Computed values

Compound & System & Method & Shortest Sn–Si interatomic distance involving the solute [angstrom] & Shortest Sn–W interatomic distance involving the solute [angstrom] & q_Bader of the Sn solute [e] & Volume of the Voronoi polyhedron around the Sn solute [Å³] \\
\hline
substitutional Sn on Si sites at the (112)[1-10] symmetric tilt grain boundary of C11b-WSi2 & most stable site, solute coverage of 1 atom per 0.82 nm² & DFT-r2SCAN & 2.56 & 2.77 & 0.38 & 18.1 \\